First-principles data

Compound, Symmetry, Case, observed, Theory, Remark, Formation energy [eV]
hexagonal TaMoS2Se2, #187, "neutral Mo vacancy (VMo), 24-atom cell, from the pure elements", -, r2SCAN+rVV10, doubtful: it includes the strain energy of another functional's geometry, 5.5
Ge2SSe, Cm, "neutral Ge vacancy (site 2 of 2), 36-atom cell, from the pure elements", -, MACE-MPA-0 (machine-learned potential), -, -0.2
B1 RbH, -, "neutral interstitial Cu (Cu_{i}), 32-atom cell, H-rich", -, PET-OMat-S (machine-learned potential), -, 1.3
trigonal InBAs2, #156, "neutral As vacancy (VAs) (3-fold site), 36-atom cell, from the pure elements", -, PBE+D3, doubtful: it includes the strain energy of another functional's geometry, -1.1
C15 ScNi2, -, "neutral Sc antisite on the Ni site (ScNi), 24-atom cell, Ni-rich", -, r2SCAN meta-GGA, -, 2.9
monoclinic ordered In0.4Al0.6Sb, #8, "neutral In interstitial (In_{i}), 30-atom cell, from the pure elements", -, PET-OMat-S+D3(BJ) (machine-learned potential), -, 1.8
Ge9Si, R3m, "neutral Ge vacancy (site 5 of 9), 30-atom cell, Si-rich", -, PET-MAD-S 1.6 (machine-learned potential), -, 2.6
rhombohedral Li2TaNbO6, #146, "neutral Nb vacancy (VNb), 40-atom cell, from the pure elements", -, DFT (PBEsol), -, 17.9
tetragonal CaCo2As2, #139, "neutral As antisite on the Co site (AsCo), 25-atom cell, from the pure elements", -, SevenNet-0 (machine-learned potential), -, 1.3
orthorhombic TaNb2MoAl12, #47, "neutral Mo antisite on the Nb site (MoNb), 32-atom cell, from the pure elements", -, rev-vdW-DF2, doubtful: it includes the strain energy of another functional's geometry, 0.7
W4S7Se, P3m1, "neutral S vacancy (site 1 of 7), 48-atom cell, from the pure elements", -, DFT-LDA, doubtful: it includes the strain energy of another functional's geometry, 3.6
anatase-type IrO2, -, "neutral interstitial N (N_{i}), 30-atom cell, O-rich", -, r2SCAN meta-GGA, doubtful, 2.1
orthorhombic Ge2SnSiO8, #71, "neutral Ge vacancy (VGe), 36-atom cell, from the pure elements", -, r2SCAN meta-GGA, doubtful: it includes the strain energy of another functional's geometry, 12.0
rhombohedral InGa2AlO6, #146, "neutral In vacancy (VIn), 40-atom cell, from the pure elements", -, PBE+D3(BJ), doubtful: it includes the strain energy of another functional's geometry, 7.9
tetragonal Hf2Au, #139, "neutral Hf vacancy (VHf), under -0.75% of biaxial strain in the (001) plane, 27-atom cell, Hf-rich", -, DFT (PBE), doubtful: it includes the strain energy of another functional's geometry, 3.3
trigonal InGaAsSb, #156, "neutral As vacancy (VAs) (next to 1 Ga and 3 In), 32-atom cell, from the pure elements", -, DFT (PBE), -, 2.1
TaWMo2Si8, Pmmm, "neutral Si vacancy (next to 4 Mo, 5 Si and 1 Ta), 24-atom cell, from the pure elements", -, AM05, doubtful: it includes the strain energy of another functional's geometry, 3.5
cubic ordered Sc0.75In0.25N, #221, "neutral Sc vacancy (VSc), 32-atom cell, from the pure elements", -, DFT (PBE), doubtful, 8.7
Cu, -, "neutral vacancy (VCu), 27-atom cell, from the pure elements", "Cu (fcc, Fm-3m): vacancy formation energy = 1.27 eV (monovacancy, quenching)", DFT (PBEsol), doubtful: it includes the strain energy of another functional's geometry, 1.4
cubic LiIn, #221, "neutral Li antisite on the In site (LiIn), 32-atom cell, In-rich", -, r2SCAN meta-GGA, -, 0.8
AgCuGa2Se4, I-4, "neutral Ga vacancy (site 2 of 2), 32-atom cell, from the pure elements", -, vdW-DF, doubtful: it includes the strain energy of another functional's geometry, 1.7
alpha-quartz SiO2, #152, "neutral interstitial Li (Li_{i}), 27-atom cell, Si-rich", -, PBEsol+D3, doubtful: it includes the strain energy of another functional's geometry, 1.2
trigonal Al3P2As, #156, "neutral P vacancy (VP) (site 1 of 2), 24-atom cell, from the pure elements", -, DFT (PBEsol), doubtful: it includes the strain energy of another functional's geometry, 3.8
tetragonal Mg4P2Se, #123, "neutral P antisite on the Se site (PSe), 28-atom cell, from the pure elements", -, DFT-LDA, -, 1.8
GeSi7, C2/m, "neutral Ge vacancy, 32-atom cell, Ge-rich", -, DFT-LDA, doubtful: it includes the strain energy of another functional's geometry, 3.1
trigonal GaAl2PAs2, #156, "neutral Ga vacancy (VGa), 24-atom cell, from the pure elements", -, MACE-MPA-0 (machine-learned potential), -, 3.1
GaAl3N4, R-3m, "neutral Ga vacancy, 32-atom cell, from the pure elements", -, MACE-MPA-0 (machine-learned potential), -, 3.4
trigonal Cd2ZnSTe2, #156, "neutral Cd antisite on the Zn site (CdZn), 24-atom cell, from the pure elements", -, PBE+D3(BJ), doubtful: it includes the strain energy of another functional's geometry, 0.2
monoclinic TaWSi4, #12, "neutral Si vacancy (VSi) (next to 5 Si, 2 Ta and 3 W), 36-atom cell, from the pure elements", -, DFT (PBEsol), doubtful: it includes the strain energy of another functional's geometry, 3.2
trigonal Al4N3P, #156, "neutral N vacancy (VN) (site 1 of 3), 32-atom cell, from the pure elements", -, DFT (PBE), doubtful: it includes the strain energy of another functional's geometry, 4.1
Heusler TiFe2Sn, #225, "neutral Sn vacancy (VSn), 32-atom cell, from the pure elements", -, r2SCAN meta-GGA, "doubtful: the cells may be in different spin or electronic states, so their differences needn't come from the stated change", 1.5
monoclinic TiNbAl6, #12, "neutral Al vacancy (VAl) (next to 8 Al, 3 Nb and 1 Ti), 24-atom cell, from the pure elements", -, PET-OMat-S (machine-learned potential), -, 2.3